Simulation summary

Crystal, Symmetry, System, Theory, Theoretical band gap [eV], expt.
C6H8Br2N2Ni, "P2/c, monoclinic", -, M06-2X, 7.22, -
Mo2RhPt, "Cmmm, orthorhombic", -, DFT (PBEsol), 0.00, -
NaSr2Ca2B3N6, "Fmmm, orthorhombic", -, HSE12, 3.51, -
BS, "P63mc, hexagonal", -, hybrid DFT (HSE06), 0.00, "BS (rhombohedral (r-BS), R-3m): optical gap 3.1 eV (powder, absorption onset at 400 nm, p-type, UV-vis absorption)"
Y12AlSn3, P4/mmm, +1.12% shear strain between [110] and [001], DFT (PBEsol), 0.00, -
MgCdSe2, Amm2, -, hybrid DFT (HSE06), 2.35, -
LiAgAl2Sn2Se8, "Imm2, orthorhombic", uniaxially strained by +1.5% along [001], evGW0@PBEsol, 0.66, -
V3InN, "Pm-3m, cubic", -, PBEsol+DMFT, 0.00, -
C6H14P4O4Te2, "P-1, triclinic", -, r2SCAN+D3(BJ), 0.65, -
La3Au2, P4/mbm, -, hybrid DFT (HSE06), 0.00, -
HgIn4Sb4Se, R3m, -, DFT (LDA), 0.00, -
Mo2Co3Si, "P63/mmc, hexagonal", -, hybrid DFT (HSE06), 0.00, -
Hf4SnS4Se6, "P3m1, trigonal", uniaxially strained by +3% along [1-100], LC-ωPBE, 5.37, -
K2NiF4-type Rb2MnF4, -, -, PBEsol+DMFT, 5.81, -
MoCr3Al2C2, "P3m1, trigonal", "under biaxial strain of +1% in the (10-10) plane, other dimensions fixed", hybrid DFT (HSE06), 0.00, -
Hf3ZrSb2As2, P-3m1, +1.5% biaxial strain in the (10-10) plane, r2SCAN-L, 0.00, -
Ga2O3, Pbcn, -, mBJ, 4.53, Ga2O3 (C2/m): band gap 4.98 eV
CaNi3Si2, "P6/mmm, hexagonal", -, hybrid DFT (HSE06), 0.00, -
Pd5Li, "Cmmm, orthorhombic", in the Pd5Cu lattice, DFT (r2SCAN), 0.00, -
NiRhPdGa, "F-43m, cubic", -, PBEsol+DMFT, 0.00, -
NbRu5PtAl5, "I-4m2, tetragonal", -, MS0, 0.00, -
TlGaF6, "R-3, rhombohedral", +1.5% (0001) biaxial strain, QSGW, 8.26, -
β-Ta2N, -, uniaxially strained by -1.2% along [1-100], DFT (PBEsol), 0.00, "unstrained Ta2N (hexagonal, P63/mmc): band gap 0 eV (metallic, no gap)"
Ba2IrAu, "R3m, rhombohedral", +2.4% (0001) biaxial strain, mTASK, 0.00, -
Cd2GePbP4, "I-4, tetragonal", in the Zn2GePbP4 lattice, hybrid DFT (HSE06), 1.40, -
rhombohedral YOCl, -, -, DD-r2SCANH, 7.19, -
WCu5, Amm2, -3% biaxial strain in the (100) plane, EV93, 0.00, -
CsCl-type RhIn, Pm-3m, "+1% biaxial strain in the (110) plane, other dimensions held", DFT (r2SCAN), 0.00, -
alpha-WCl6, -, sheared by +6.75% between the [1-100] and [11-20] axes, N12-SX, 2.83, -
C6H11AuCl2S3, "P212121, orthorhombic", "+2% strain along the [001] axis, no transverse cell relaxation", HSE06+D3, 4.66, -
GeSeO, "P31, trigonal", -, DFT (LDA), 1.47, -
Pd3SeS5, "R3, rhombohedral", in the Pt3SeS5 lattice, rev-vdW-DF2, 0.00, -